Calculations on a TiRu2Ni3Al4(110) slab in P4mm (6.3 Å film) with HSE12s yield a calculated band gap of 0.00 eV. Calculations on Ir4Co3Ru2 in Imm2 with r²SCAN yield a calculated band gap of 0.00 eV. Calculations on a BaNiAuP(101) slab in P4/nmm (7.3 Å film) with PBEsol yield a calculated band gap of 0.00 eV. With HSE06, we obtain for a Rb2PBr5(100) slab in I4mm (19.3 Å film) a calculated band gap of 3.04 eV. With PBEsol, we obtain for MgHfSn2 in R-3m a calculated band gap of 0.00 eV. With HSE06, we obtain for a KSmS2(11-20) slab in R-3m (4.1 Å film) (remark: doubtful) a calculated band gap of 2.51 eV. With HSE06, we obtain for a ScZrSi(100) slab in P4/nmm (12.0 Å film) a calculated band gap of 0.00 eV. Calculations on La2Co2B3C in P1 with PBEsol yield a calculated band gap of 0.00 eV. Calculations on a Ti4Ir2Co(0001) slab in R-3m (13.8 Å film) with BEEF-vdW yield a calculated band gap of 0.00 eV. Calculations on ZrCl2Br2 in P2/c with rev-vdW-DF2 yield a calculated band gap of 2.90 eV. With r²SCAN, we obtain for a slab model of the (0001) surface of Ge3N4 (germanium nitride) (about 8 Å thick, with Sb for the outermost N) a calculated band gap of 0.87 eV. Calculations on LiGeBiTe3 in P3m1 with HSE06 yield a calculated band gap of 1.31 eV. Calculations on a Na2ZrSe3(010) slab in C2/m (6.0 Å film) with vdW-DF-cx yield a calculated band gap of 0.75 eV. Calculations on an ultrathin sheet of TiSn2Pt2Se10 in C2/m (2 layers) with optPBE-vdW yield a calculated band gap of 0.16 eV. With vdW-DF2, we obtain for a TaMn2B4(010) slab in Immm (4.7 Å film) a calculated band gap of 0.00 eV. Calculations on La2Ni2GeAs in Amm2 with BEEF-vdW yield a calculated band gap of 0.00 eV. Calculations on Mg4Hf3ZrRh4Ga4 in P-43m with MS0 yield a calculated band gap of 0.00 eV. Calculations on a L21 TiMn2Al(110) slab (4.2 Å film) with PBEsol (remark: doubtful) yield a calculated band gap of 0.00 eV. With HSE06, we obtain for LaPtSiGe in Amm2 a calculated band gap of 0.00 eV. Calculations on a Hf6PtTe2(10-10) slab in P-62m (13.2 Å film) with PBEsol yield a calculated band gap of 0.00 eV. Calculations on an ultrathin sheet of TiSnPt2Se8 in Cm (2 layers) with HSE06+D3 yield a calculated band gap of 1.14 eV. Calculations on the (010) surface of V5Si in Cmmm (6.1 Å film) with HSE12s yield a calculated band gap of 0.00 eV. Calculations on Ca3Cu4Ga4 in I-43m with r²SCAN yield a calculated band gap of 0.00 eV. Calculations on a HgP2(11-20) slab in P63/mmc (9.9 Å film) with HSE06 yield a calculated band gap of 0.00 eV.